Calculated properties

[r²SCAN+U+rVV10] SnV2O7 (Pa-3): computed direct band gap = 3.19 eV
[r2SCAN] AlB2-type YB2 (10-11): electron work function = 3.20 eV